Calculated properties

InNi2BiO6 (R3)
functional: HSE
optical dielectric constant: 5.22
n: 2.28
birefringence magnitude: 0.065
below-gap reflectance: 0.153
high-frequency polarizability α∞: 16.2 Å³ per formula unit

Pt2PdCoO6 (Cmmm)
functional: r²SCAN+U and HSE06
highest infrared-active longitudinal optical mode frequency: 735 cm-1

LiMg4Os2H13 (P63/mmc)
functional: r²SCAN
wavenumber ν̃ of the most intense IR line: 1835 cm-1
IR intensity of the most intense mode: 4066 km/mol
IR intensity summed over all modes: 12907 km/mol
highest infrared-active longitudinal optical mode frequency: 2099 cm-1

Os2GdB2 (Fddd)
functional: GGA-PBEsol
current-weighted electron mean free path at 300 K: 5.7 nm
current spin polarization (majority spin positive): -35 %